DFT results

[DFT-r2SCAN] interstitial N at the coincidence interface of tetragonal WSi2(110) with N-terminated TiN(111), 0.71 nm² of interface per solute atom, surface cell ratio 4:9, relative rotation 0.2°, residual TiN strain 1.2% / 0.4% (remark: not checked against measurements; an idealized interface, with no sites tried inside the TiN; the fracture surfaces are metastable): ΔEFS of an interstitial solute, bulk WSi₂ site to TiN fracture surface (negative if bound) = -2.53 eV